rev-vdW-DF2//r2SCAN+rVV10 predicts that the reaction [C7H5O2]* + HfCl4 → Cl* + [C7H5O2]HfCl3* at a full inhibitor layer of benzoic acid (bound by PhCOOH + OH* → C7H5O2* + H2O; 5.0 per nm²) on amorphous HfO2 with 6.7 OH per nm² (1.19 nm² cell) (remark: not checked against measurements; from a constrained structure, not a true saddle; one patch of a glass that a learned potential made) has a TS energy relative to separated reactants of 3.38 eV and a surface reaction barrier starting from the adsorbed state of 3.76 eV.